SrSnN [P4/nmm]
functional: r2SCAN
calculated band gap: 0.0 eV

tetragonal Ag4Sr [I4/mmm, tetragonal]
functional: r2SCAN
calculated band gap: 0.0 eV

tetragonal Zn2SeS [P-4m2, tetragonal]
functional: GW (G0W0@r2SCAN)
calculated band gap: 3.1 eV

C12H10CdN2O8 [P2/c]
functional: HSE06
calculated band gap: 3.5 eV

C8H12B2N4O5 [P21212]
functional: HSE06
calculated band gap: 4.8 eV

Rb2Tb2ZrS6 [C2/m]
functional: HSE06
remark: 4f levels left out
calculated band gap: 2.8 eV

rhombohedral UOSeBr [R3m, rhombohedral]
functional: HSE06
calculated band gap: 1.3 eV

hexagonal UNdH2Br4 [P-6m2, hexagonal]
functional: r2SCAN+rVV10
remark: 4f levels left out
calculated band gap: 1.1 eV